DFT results

GGA-PBEsol run on YInN₂ [P4/mmm], (1 1 0) facet, 7.2 Å thick layer finished: workfunction = 3.84 eV
r²SCAN run on Cu₂GeTe₃ [Imm2], (1 0 0) facet, 8.5 Å thick layer finished: workfunction = 5.03 eV
GGA-PBE run on Ge₂PBr, substitutional Te on the Br site in a sheet, sublattice concentration 1/8 (remark: doubtful) finished: workfunction = 5.10 eV
LDA run on FePd [R-3m], (11-20) surface, 5.3 Å film finished: workfunction = 4.56 eV
GGA-PBE run on Ti, (111)-oriented film, ~14 Å thick, outermost Ti replaced by Nb finished: workfunction = 4.75 eV
HSE run on Rh2O3 [R-3c], (0001) surface, 4.7 Å film finished: workfunction = 5.15 eV
optB88-vdW run on CrWMo2As4I4, sheet (remark: doubtful) finished: workfunction = 3.43 eV
GGA-PBE run on rutile IrO₂, (1 0 0) facet, 6.7 Å thick layer finished: workfunction = 6.25 eV